DFT results

Q: What does HISS+SOC give for Li2HfF6 in P-31m (at 6 GPa)?
A: The calculated direct gap E_g,dir is 11.27 eV.

Task: estimate the hybrid DFT (HSE06) result for tricalcium dinitride (Ca3N2) in P63/mmc, No. 194.
Answer: calculated direct gap E_g,dir 2.336 eV and median energy of optical transitions 5.829 eV
As measured, Ca3N2 (α, anti-bixbyite, Ia-3) has a band gap of 1.55 eV.